First-principles data

Compound	Space group	System	Method	Remark	Result
Ta5Mo4Pt	P4/mmm	(101) surface, 9.5 Å film	r²SCAN	-	near-Fermi-level density of states (DOS, window half-width ≈ 0.2 eV) 0.796 states/eV per atom
BaCaCu2Si2(11-20) surface	P-3m1, #164	8.2 Å slab	vdW-DF3-opt1	-	near-Fermi-level density of states (DOS, window half-width ≈ 0.2 eV) 0.920 states/eV per atom
Pb4AsI5	P-1, #2	neutral point defect V_Pb (next to 1 As and 5 I), 30-atom cell, chemical potentials of the pure elements	LDA	doubtful: it includes the strain energy of another functional's geometry	formation energy 2.4 eV
Pt3Ni4	Immm	(010) surface, 7.1 Å film	PBEsol	-	work function 5.2 eV
TiMo6Al	C2/m	neutral Mo vacancy (next to 3 Al, 10 Mo and 1 Ti), 24-atom cell, from the pure elements	PBEsol	-	formation energy 3.1 eV
Mg2CdSn3O6	Cm, #8	neutral point defect V_Mg (site 2 of 2), 48-atom cell, chemical potentials of the pure elements	MS0	doubtful: it includes the strain energy of another functional's geometry	formation energy 7.1 eV
Ir2ZnGa	Fm-3m, #225	neutral point defect Ir_Zn, 32-atom cell, chemical potentials of the pure elements	MS-B86bl	doubtful: it includes the strain energy of another functional's geometry	formation energy 1.7 eV
Pb2SeTe	Pm, #6	point defect As_Te (site 2 of 3), 1-in-6 replacement	PBEsol	doubtful	substitutional energy 1.0 eV
α-Sn	Fd-3m	Al substituting for Sn, 3.12% Al	r²SCAN	-	lattice parameter a 6.541 Å; average of the 4 shortest interatomic distances from the doping site 2.696 Å; lattice volume change on a per-atom basis -1.144 %
Cd3ZnO4	Cmmm	-	PBEsol	-	volume per atom 12 Å³ per atom
VCuAl	P4/nmm, #129	-	HSE06	doubtful: it includes the strain energy of another functional's geometry	formation enthalpy -0.2 eV per atom
Ba4MgIn	P4/mmm, #123	neutral point defect Mg_Ba (13-fold site), 24-atom cell, chemical potentials of the pure elements	WC	doubtful: it includes the strain energy of another functional's geometry	formation energy 1.4 eV
NbFeGe(010) surface	Pnma, #62	7.6 Å slab	HSE03	-	near-Fermi-level density of states (DOS, window half-width ≈ 0.2 eV) 0.393 states/eV per atom; spin polarization P close to the Fermi level -15.14 %; largest single-site spin moment (m_max) 3.220 μ_B
Zr4AuGa	P4/mcc, #124	neutral point defect Ga_i, 24 atoms/cell	HSE06	-	near-Fermi-level density of states (DOS, window half-width ≈ 0.4 eV) 0.763 states/eV per atom
Ni3GaTe2	-	Sn substituting for Ga in a sheet, 11.1% Sn	HSE06	-	work function 4.5 eV
Cd2HgZnTe4	R3m, #160	point defect Al_Hg, 1-in-4 replacement	r²SCAN	-	lattice parameter a 4.565 Å; lattice constant c 44.65 Å; average of the 4 shortest interatomic distances from the doping site 2.664 Å; lattice volume change on a per-atom basis -0.038 %
ZrSe2I2	C2/m, #12	-	SCAN+rVV10	-	calculated min. direct gap 1.469 eV
LaBrI2(110) surface	P2_1/m, #11	11.6 Å slab	r2SCAN+D4	-	CBM depth below vacuum 4.1 eV
Pd4Te(001) surface	P-42_1c, #114	5.7 Å slab	r2SCAN+SOC	-	work function 4.7 eV
TiPtGe2(010) surface	Pmc2_1, #26	12.9 Å slab	PBEsol	-	work function 4.9 eV
CuAg2InTiSe4	P-42m, #111	-	PBEsol	doubtful: the cell and its end members may not have kept one structure	enthalpy of mixing ΔH_mix from the P-43m end members Ag3InTiSe4 and Cu3InTiSe4 -19.69 meV per atom
Fe4Co3(0001) surface	R-3m, #166	17.0 Å slab	r²SCAN	-	net magnetization 2.4 μ_B/atom
Rb2TlBr3(001) surface	Immm, #71	21.5 Å slab	LDA	-	CBM depth below vacuum 1.8 eV
BaSr2Mg2As4	C2/m	-	r²SCAN	-	volume per atom 28 Å³ per atom